{"formula": "a-InGaZnO4 (low density, 5.53 g/cc)", "case": "O atom (bonded to 1 In and 3 Zn; 2.46 Å from the defect) at an O vacancy (charge +2; the missing O was bonded to 2 Ga and 3 Zn; nearest metals Zn at 2.1 Å, Ga at 2.2 Å, Zn at 2.4 Å, Zn at 2.4 Å and Ga at 2.8 Å)", "xc": "LAK on r2SCAN geometries", "remark": "such values missed their lab check; a learned potential made the glass; includes a lasting rearrangement of the glass", "quadrupole coupling C_Q of ¹⁷O [MHz]": 2.55}